| Crystal | Space group | Method | CTE anisotropy Δα (max − min over a, b and c) between 300 K and 1200 K, from MD using a DFT-corrected force field [ppm/°C] | Unsigned secant linear expansion coefficient α from 300 K to 1200 K [ppm/°C] |
|---|---|---|---|---|
| MgVO3 | Cmcm | PET-OMat corrected by r²SCAN | 8.1 | 5.6 |
| MnPd3O8 | #166 | PET-OMat corrected by r²SCAN | 0.3 | 7.9 |
| Ni2Co(PO4)2 | #4 | PET-OMat corrected by r²SCAN+U | 3.9 | 12.4 |